Computed values

Ti at the bcc Mo Σ13 (431)[1̄11] symmetric tilt boundary (substituting for Mo 2.3 Å from the boundary plane, one solute atom per 1.01 nm²) was studied in DFT (r2SCAN) (remark: this method missed its lab check), where its segregation energy from a substitutional site in bulk Mo (negative if bound) equals 0.22 eV.